First-principles data

At the transition-state theory on ωB97M-V//r²SCAN+rVV10 level, the reaction [C5H9O2]* + Ru(tmm)(CO)3 → [C5H9O2]Ru(tmm)(CO)2* + CO (Ru(tmm)(CO)3 = tricarbonyl(trimethylenemethane)ruthenium) at a full inhibitor layer of pivalic acid (bound by tBuCOOH + OH* → C5H9O2* + H2O; 2.8 per nm²), less one molecule per cell, on OH-terminated amorphous SiO2 (4.1 OH nm⁻²) (1.45 nm² periodic slab, gas held at 10 Pa) (remark: not checked against measurements; one patch of a glass that a learned potential made; the slab has a lower form; with estimated vibrations) shows an E_a for desorption of the gaseous product (Arrhenius, 250 °C) of 0.23 eV and a lg(k_des/s⁻¹) for gaseous product desorption, T = 250 °C of 12.9.